Computed values

DD-RSH-CAM gives C on S's site in Ge4SeS3 (P-1) (an ordered alloy, on the 2i site with 3 Ge neighbours at a mean 2.43 Å) (remark: a further charge may be stable) a q_min (lowest stable charge state) of -2 e.
RPBE//r2SCAN+rVV10 predicts that the ligand transfer O* + TaF5 → O-TaF4* + F*, which hands F to a top Hf atom (originally bonded to 6 O) on bare monoclinic HfO2(-111) (1.31 nm² cell) (remark: not checked against measurements) has a pre-reaction adsorption energy, negative for a bound state of -1.80 eV and a reaction energy ΔE_r from the isolated reactants to the product of -1.25 eV.
LAK on r2SCAN geometries predicts that a Ga atom (bonded to 4 O; 3.80 Å from the defect) at interstitial H (charge +1; as a hydroxyl; nearest metals Zn at 2.4 Å, Zn at 2.4 Å, In at 2.5 Å, In at 2.6 Å and Ga at 2.7 Å) in a-InGaZnO (In:Ga:Zn = 2:1:2) (remark: such values missed their lab check; a learned potential made the glass) has a ⁷¹Ga quadrupole coupling constant (C_Q) of -16.6 MHz.
ωB97X-D3(BJ) (ωB97X-V for some structures) gives WHCl5 + BH3 → WH2Cl4 + BH2Cl (gas-phase ligand exchange) a singlet TS entropy with respect to the isolated reactants (step 2 of 2, 298 K, 1 bar) of -150.9 J/(mol K) and a vibrational zero-point term in H(TS) − H(separated reactants) for elementary step 2 of 2 along the singlet route of 9.3 kJ/mol.
r²SCAN gives oxygen interstitial (O_i) in amorphous In-Zn oxide with In:Zn = 5:1 (at a site where it rests at charge 0 as a peroxide ion, with O bonded to Zn at 2.02 Å, Zn at 2.04 Å, In at 2.26 Å, and O bonded to In at 2.14 Å, In at 2.15 Å, Fermi level at the conduction band minimum, against ½O2) (remark: a learned potential made the glass; not checked against measurements, and a related check on crystals missed; one site in one model; includes a lasting rearrangement of the glass) an E_f (q = 0) of 0.93 eV.
ωB97M-V//r2SCAN+rVV10 predicts that HBr adsorbate on β-phase Si3N4(0001) with 6.0 Si-H and 6.0 NH nm⁻² (coverage 0.67 per nm², intact) (remark: not checked against measurements; at best metastable, as a reacted form is lower in r2SCAN+rVV10) has an E_ad (negative values indicate attraction to the surface) of -0.25 eV.
HSE06 on r2SCAN geometries gives an O atom (bonded to 4 Zn; 2.93 Å from the defect) at an O vacancy holding one H (charge +1; as H on metal; the missing O was bonded to 2 In and 2 Zn; nearest metals Zn at 1.8 Å, In at 2.0 Å, In at 2.5 Å, Zn at 2.7 Å and In at 3.5 Å) in a-InGaZnO (In:Ga:Zn = 2:1:3) (remark: such values missed their lab check; a learned potential made the glass) an oxygen-17 quadrupolar coupling C_Q of 1.17 MHz.
PBE0-D3(BJ)//ωB97X-D3(BJ) predicts that the reactant-side complex (gas-phase ligand exchange, Sn(C2H5)Cl3 + Zn(C2H5)2 → Sn(C2H5)2Cl2 + Zn(C2H5)Cl) (singlet) (remark: not checked against measurements) has a relative enthalpy at 298 K (vs. separated reactants) of -23.2 kJ/mol.
PW6B95-D3(BJ)//ωB97X-D3(BJ) gives the gas-phase protolysis AlH(CH3)Cl + H2 → AlH2Cl + CH4 a reaction enthalpy ΔH_r (298 K) of -9.2 kJ/mol.
r2SCAN with semicore states predicts that an O atom (bonded to 1 Ga and 3 Zn at 1.85 to 2.32 Å) in Ga-Zn-O in the amorphous phase (Ga:Zn at. ratio 1:2) (defect-free, quenched sample 3) (remark: such values missed their lab check; a learned potential made the glass) has an oxygen-17 quadrupolar coupling C_Q of -3.41 MHz.
RPBE//r2SCAN+rVV10 gives the reaction O-SiHCl2* + H2O → O-SiHCl(OH)* + HCl (co-reactant's ligand exchange; following O-H* + SiHCl3 → O-SiHCl2* + HCl; the grafted Si is bonded to one O of the surface) on amorphous SiO2 with 4.1 OH per nm² (1.45 nm² cell) (remark: r2SCAN+rVV10 missed its lab check on barriers; one patch of a glass that a learned potential made) an E_a, largest rise from a local minimum to a saddle point of 0.79 eV, a transition-state energy relative to the separated reactants of 0.64 eV and a back-reaction barrier (largest minimum-to-saddle climb) of 0.92 eV.
r2SCAN+rVV10 predicts that a C atom (in C10H9Co2O4; bonded to O and Co; one of 2 alike) of reacted dicobalt hexacarbonyl tert-butylacetylene (split into C10H9Co2O4 (on Ir), 2 × CO (on Ir) and H (on Ir)) on clean Ir(111) (coverage 0.63 per nm²) (remark: other products may be lower) has a d_C-O of 1.14 Å, a d_C-Co of 1.74 Å and a perpendicular height above the outermost heavy atom of the adsorbate-free substrate of 3.8 Å.
HISS predicts that V_O defect in amorphous Sn-Zn oxide, Sn/Zn = 1/2 (mean over sites) (remark: a learned potential made the glass; leaves out levels buried in the valence band, so may be too shallow; some of its traps are shallow in r2SCAN, and may ionise in a larger cell) has a filled KS defect level vs. CBM, q = 0 of -1.89 eV.
PBEsol gives the band of the symmetric Co-Cl stretch of Cl bonded to three Co (mixed with the motion of the slab's own bonds; Mo-Cl stretch of Cl bonded to two Co and Mo; one mode per cell) at the reacting site after the step MoCl5 → MoCl4* + Cl* on clean Co(0001) (0.8 nm² cell) (remark: not checked against measurements; the product may have lower forms) an infrared intensity per cell for polarization perpendicular to the surface of 1.0 km/mol.
TASK gives interstitial hydrogen close to the interface between pseudomorphic Al0.25Ga0.75As and GaAs(001) (2.8 Å into the Al0.25Ga0.75As from interface 1, bonded to 1 As + 1 Ga at charge +1, bonded to 1 Al at charge -1) (remark: one site in one model; its depth differs with its charge; the same calculation in HSE06 missed its lab check) a defect effective U parameter centered on charge state 0 of -1.14 eV.
HSE06 on r2SCAN geometries predicts that InN:S (P6₃mc) with [S] = 8.9×10²⁰ cm⁻³ (2.78% of N sites) (periodic array of neutral dopants, at the undoped r2SCAN lattice, no spin-orbit coupling) (remark: not checked against measurements) has a ΔE_V on doping (host-core aligned) of -0.047 eV, a VBM spectral weight of 97 %, a VBM weight on S of 0.9 %, a conduction-band shift ΔE_c relative to the undoped crystal, aligned at the host cores of -0.077 eV, an unfolded spectral weight of the conduction band minimum of 99 % and a S share of the CB edge of 0.9 %.
PBEsol ΔSCF on r2SCAN+rVV10 geometries predicts that an O atom (in a molecule with no bond to the surface; bonded to C; accepting 2 H bonds from O) of intact adsorbed 2,2,6,6-tetramethyl-3,5-heptanedione (enol) on (0001)-oriented α-Al2O3 with its surface hydroxylated to 15.3 bridging OH per nm² (coverage 0.73 per nm²) (remark: not checked against measurements) has a core-level O 1s binding-energy shift (relative to O bonded to C in gaseous Hthd) of -0.53 eV.
r²SCAN gives the Ia-3 phase of In2O3 with selenium incorporated at 3.12% of its indium sites (9.5×10²⁰ dopants per cm³) (periodic array of neutral dopants, site beside 6 O, at the undoped r2SCAN lattice, site symmetry 1) (remark: not checked against measurements; another form is close in energy, and other methods may prefer it) an average first-shell distance around selenium of 2.148 Å, a minimum nearest-neighbor bond length d_min of Se of 1.783 Å, a max. Se NN distance of 2.687 Å, a Se off-centering distance of 0.25 Å, an average nearest-neighbor distance of the replaced atom in the undoped crystal of 2.189 Å and a ⟨Δa/a⟩ expected on full cell relaxation of 0.194 %.
r2SCAN+rVV10 predicts that the reaction Ni(tfac)* + Htfac(g) → Ni(tfac)2* + H* (on O) (tfac = trifluoroacetylacetonate) at a top Ni atom (originally bonded to 5 O) on clean NiO(100) (1.38 nm² cell) (remark: not checked against measurements; crowded by its periodic images) has a ΔE_uptake of the ligand of -1.61 eV.
rev-vdW-DF2//r2SCAN+rVV10 gives Zr(NMe2)4 adsorbed on Ge(100)-(2×1), with one OH and one H on each dimer, and every OH on the same side of the row (coverage 0.78 per nm², intact) (remark: not checked against measurements; at best metastable, as a reacted form is lower in r2SCAN+rVV10) an E_ad (negative values indicate attraction to the surface) of -1.16 eV.
ωB97M-V//ωB97X-D3(BJ) gives the gas-phase protolysis SiH(N(CH3)2)3 + PH3 → CH3N(CH3)Si(N(CH3)2)(PH2)N(CH3)CH3 + H2 a reaction enthalpy ΔH_r (298 K) of -6.9 kJ/mol, a Gibbs free energy change for the reaction at 100 °C and 1 bar of 4.3 kJ/mol, a Gibbs free energy change for the reaction at 200 °C and 1 bar of 6.7 kJ/mol, a Gibbs free energy change for the reaction at 300 °C and 1 bar of 8.7 kJ/mol and a Gibbs free energy change for the reaction at 400 °C and 1 bar of 10.4 kJ/mol.
PBEsol on rescaled r2SCAN geometries predicts that an added sulfur atom in amorphous W2N (mean over cells, without zero-point energy) (remark: not checked against measurements; the glass itself settled at a saddle, which makes this unsure; a cell of the glass isn't fully settled; the settled glass's own saddles weren't calculated, which makes the barrier unsure; an unconverged hop may be higher; leaves out a cell with no converged saddle; for H in metallic glasses such barriers are mostly above the measured ones; a learned potential made the glass) has an activation energy for permeation per atom relative to triplet S2 gas of 1.65 eV.
ωB97X-D3(BJ) predicts that gaseous NbF5(py)⁺ (doublet, cation of: pentafluoro(pyridine)niobium) has a Hirshfeld-partitioned spin population on coordinated pyridine of 0.99.
PBEsol on r2SCAN+rVV10 geometries gives a free-standing (100) film of 6 cation layers cut from polar orthorhombic (Pca21) ZrO2 (polar axis c, bare) (remark: not checked against measurements; it may have no barrier to the lower form; only metastable) a surface energy (mean of both faces) of 1.46 J m-2, a total energy relative to the bulk m-phase (P21/c) of 442.3 meV per cation and a vacuum-level difference ΔE_vac between the two sides (absolute value) of 0.00 eV.
HSE06 gives Ga on Si's site next to interstitial Mn in diamond cubic Si (Fd-3m) (net spin 5 μB at charge +1 and 4 μB at charge 0) (remark: such energies were too low in their lab check) a vertical optical emission energy, conduction band to defect, charge +1 before capture of 0.18 eV, a vertical photoionization energy for electron emission from charge state 0 of 0.34 eV, a vertical emission energy for radiative hole capture at charge state 0 of 0.80 eV and a vertical photoionisation energy for hole release from charge state +1 of 0.96 eV.
r²SCAN predicts that near-interfacial V_O in an amorphous La2O3/HfO2 bilayer, both layers amorphous (3.5 Å into the amorphous La2O3 from interface 1, at a site bonded to 4 La) (remark: one site in one model; a metastable level in HSE06; the glass itself may hold the carrier; a lower electronic state wasn't relaxed; includes a wider rearrangement of the stack; not converged with the cell's size; the same calculation in HSE06 missed its lab check) has a (+1/0) charge transition level above the VBM of amorphous La2O3 of 3.70 eV.
rev-vdW-DF2 gives SiH2CH3/NiSi2(111) (Si termination, PF3 precoverage 1.7 nm⁻²) (1.15 nm² cell) (remark: an adsorbed state may be short-lived) a minimum Si-Si bond length between adsorbate and surface of 2.35 Å, an intra-adsorbate C–H bond length of 1.10 Å, an intra-adsorbate C–Si bond length of 1.88 Å and an intra-adsorbate Si–H bond length of 1.50 Å.
r2SCAN-D4/SMD//B3LYP-D4 gives the aqueous cleavage of the Ge-Ge bond of GeH2(OH)-GeH3 (a cluster model of germanium) by HF with H3O⁺ (3 further explicit waters, etchant at 1 mol/L, its parts already together, direct path with no adduct) (remark: this method missed its lab check; the change with temperature is unreliable; ωB97M-V's barriers for Ge and SiGe are far above those from measured etch rates) a log10 of the Eyring rate constant per bond (s⁻¹) at 80 °C and 1 M preassociated etchant of -10.6.
PBEsol gives wurtzite ZnO containing 16.7 at.% manganese relative to total cations (stress-free, one quasi-random Zn40Mn8O48 cell, uniform polarization reversal through the layered hexagonal structure) (remark: not checked against measurements; a structure has almost no gap, so the k-mesh may be too coarse; an electronic state is unsure; sensitive to the k-mesh or electronic state) a polarization switching barrier of 105.2 meV per formula unit and an energy of the switched state relative to the initial state, with the dopant sites unchanged of -0.2 meV per formula unit.
PBEsol ΔSCF on r2SCAN+rVV10 geometries predicts that a C atom (bonded to H, O and 2 C) of intact adsorbed iPrOH on hydroxylated wurtzite ZnO(0001), with 5.6 bridging OH per nm² (coverage 0.92 per nm²) (remark: the slab has an unscreened polarization field; the slab's own field lowers the top's lines by roughly 0.2 eV against the substrate's; at best metastable, as a reacted form is lower; a bond of the surface opens) has a C 1s binding energy (referenced to the vacuum level of the adsorbate-free surface, calibrated to one measured line) of 290.05 eV.
PBE0-D3(BJ)/SMD//B3LYP-D4 predicts that the aqueous cleavage of the Si-O bond of Si(OH)F2-OSiH3 (a cluster model of SiO2) by water (1 further explicit water, in pure water, associative path) (remark: this method missed its lab check) has a Gibbs free energy barrier at 25 °C (largest rise from the reactants or any preceding minimum) of 66.8 kJ/mol and a base-10 logarithm of the per-bond Eyring rate (s⁻¹) in neat water at 25 °C of 1.1.
r²SCAN predicts that an O atom (bonded to 2 Ga; to 3 Ga without the defect; 3.83 Å from the defect) at an O vacancy (charge +2; the missing O was bonded to 3 Ga; nearest metals Ga at 1.8 Å, Ga at 2.4 Å, Ga at 2.6 Å, Ga at 2.9 Å and Ga at 3.3 Å) in Ga-Zn-O in the amorphous phase (Ga:Zn at. ratio 5:1) (remark: not checked against measurements; a learned potential made the glass; includes a lasting rearrangement of the glass; without the cell's charged background, about 0.2 eV higher per unit of positive charge; with the core hole its sign may differ) has a ΔE_B(O 1s, initial state) with respect to the pristine-film O average of -0.23 eV and an initial-state oxygen 1s core-electron binding energy minus that of the same atom without the defect of -0.22 eV.